ScTiB4 in P6/mmm, No. 191, temperature: 1600
functional: PET-MAD corrected by r²SCAN, by classical dynamics at 300 K
linear thermal expansion at 300 K in dynamics under a potential corrected by DFT: 8.6 10⁻⁶/K